Simulation summary

According to r²SCAN, the (0001) facet of ordered Si0.5Ge0.5 (No. 166) (H-capped slab of thickness 12.9 Å) has an ionization energy of 4.79 eV. At the LDA level, the (110) surface of ScInN2 (P4/mmm) (9.1 Å film) shows an ionization energy of 4.16 eV. According to PBEsol, the (11-20) facet of In2GaSbAs2 (No. 156) (slab thickness = 4.3 Å) has an ionization energy of 5.07 eV. At the LDA level, the (11-20) facet of Al2GaP2As (No. 156) (slab thickness = 5.9 Å) shows an ionization energy of 5.52 eV.